Simulation summary

[r2SCAN with spin–orbit coupling] orthorhombic Pd2B in Pnnm, No. 58, r2SCAN-optimized geometry with lattice parameters c < a < b: average Fermi velocity = 8.21 ×10⁵ m/s
[harmonic transition-state theory on rev-vdW-DF2] CH3OH* → CH3O* + H* on Mo(110) precovered with 10.7 F/nm², surface cell area 1.12 nm² (remark: this method missed its lab check on clean surfaces' barriers; the layer rearranges into a lower form than its reference; the layer has a lower arrangement that the search missed; the barrier may be too high, as the path starts above the reactants' lowest state; counts from the reactant's rearranged layer; the top may be too high, as its layer is in a higher form than the reactant's): log10 k_fwd (s⁻¹) at 200 °C = 7.2, log10 k_fwd (s⁻¹) at 300 °C = 8.3, log10 k_fwd (s⁻¹) at 400 °C = 9.1
[r2SCAN+rVV10] bilayer van der Waals heterostructure of SnS2 on GaS in the antiparallel AbbA BaC configuration, stacking listed bottom to top, anions in uppercase, layers strained to a common in-plane lattice constant (remark: not checked against measurements): vertical distance between the nearest atomic planes of adjacent layers = 3.148 Å, electrostatic potential difference (vacuum above minus vacuum below) = -27.9 mV, rigid-layer shear mode frequency = 16.8 cm^-1, interlayer breathing frequency ωLB in the rigid-layer model = 31.5 cm^-1, electron transfer between the layers (positive when the upper layer gains electrons) = 1.17 ×10¹² cm⁻²
[BEEF-vdW on rescaled rev-vdW-DF2 geometries] Mo_Ta defect 0.8 Å beneath the Si-terminated (10-12) surface of TaSi2 (remark: the same calculation in rev-vdW-DF2 missed its lab check on pure metals): substitution energy E_sub (Mo on the Ta site, elemental solid reference states) = -0.11 eV, segregation energy ΔE_seg referenced to a like site 4.2 Å beneath the surface (negative values favour this site) = -0.25 eV
[HSE06 (relaxed in HSE06)] oxygen vacancy (V_O) in amorphous gallium zinc oxide with Ga:Zn = 2:1, independent structural model 3 with 168 atoms (remark: a learned potential made the glass; not checked against measurements): macroscopic migration barrier, highest saddle on the easiest long-range path minus deepest-site energy, q = +2 = 1.82 eV
[HSE] Cu2O in Pn-3m, Mg on Cu's site, in its lowest form at each charge (remark: the supercell may bias an open shell's anisotropy; not checked against measurements): ΔEf (q = 0) at a hydrostatic volume change ΔV/V0 = -1.5% = -94 meV, ΔEf (q = 0) at a hydrostatic volume change ΔV/V0 = +1.5% = 74 meV, ΔEf at -2% biaxial strain in the (001) plane, lowest-energy defect orientation, q = 0 = -122 meV, ΔEf at +2% biaxial strain in the (001) plane, lowest-energy defect orientation, q = 0 = -14 meV, formation energy at -1% strain under [110] uniaxial stress relative to the unstrained crystal, charge state 0, energetically most favourable orientation = -24 meV, formation energy at +1% strain under [110] uniaxial stress relative to the unstrained crystal, charge state 0, energetically most favourable orientation = -7 meV
[r2SCAN+rVV10] amorphous SiO2 (4.1 OH/nm²), etch step (*O)2Si(OH)2 + H2O(g) → (*O)Si(OH)3 + *OH (H2O breaking the Si-O back bond), starting geometry around one Si atom: Si-O bonds of 1.60, 1.63, 1.64 and 1.64 Å, in a cell of 1.45 nm² (remark: this method missed its lab check on barriers; a higher saddle may lie on the way; one patch of a glass that a learned potential made; one site of one small amorphous model; the surface is metastable, as it has a lower form): ΔE‡ relative to the adsorbed state = 1.28 eV, relative energy of the transition state, with the separated reactants as zero = 0.65 eV
[HSE] polar orthorhombic (Pca21) ZrO2 with Mg on 3.12% of the cation sites and W on 3.12% of the cation sites, 0 GPa, Zr30MgWO64 quasirandom supercell, single configuration, single domain, 1-axis on the long axis, 3-axis on the polarization vector as defined from cubic fluorite (remark: not checked against measurements): elastic stiffness constant C44 = 85 GPa, elastic stiffness constant C55 = 74 GPa, elastic stiffness constant C66 = 113 GPa
[r²SCAN] SiGe (F-43m) with Al on 3.12% of the Si sites (7.3×10²⁰ cm⁻³), ordered alloy, periodic array of neutral dopants, at the undoped r2SCAN lattice, no spin-orbit coupling (remark: not checked against measurements): impurity scattering potential for holes (rms matrix element times cell volume) at q = 0.57 Å⁻¹ and 0.34 eV from the valence band edge = 64 eV Å³
[transition-state theory on optB88-vdW//r2SCAN+rVV10] OH-terminated amorphous HfO2 (6.7 OH nm⁻²), reaction Mo(CO)6 → Mo(CO)5* + CO, 1.19 nm² slab cell, gas phase at 10 Pa (remark: r2SCAN+rVV10 missed its lab check on sticking probabilities; one patch of a glass that a learned potential made): log10(r_net / s⁻¹) per site at 150 °C, competing reactions neglected = -4.1, log10(r_net / s⁻¹) per site at 250 °C, competing reactions neglected = -3.3, log10(r_net / s⁻¹) per site at 350 °C, competing reactions neglected = -2.8, log10(r_net / s⁻¹) per site at 450 °C, competing reactions neglected = -2.4
[optB88-vdW//rev-vdW-DF2] Ru(CH3) adsorbate on Ru(0001) (remark: the same calculation in rev-vdW-DF2 missed its lab check): formation energy with Ru(s), CH4(g) and H2(g) as reference states = 1.32 eV
[rev-vdW-DF2] N-doped puckered SnSe monolayer, N on the Se sublattice, free-standing (remark: such values missed their lab check): trap level Et − Ev (+1/-1) = 0.05 eV, trap depth Ec − Et (+1/-1) = 0.96 eV, vacuum-referenced (+1/-1) charge transition level = -4.48 eV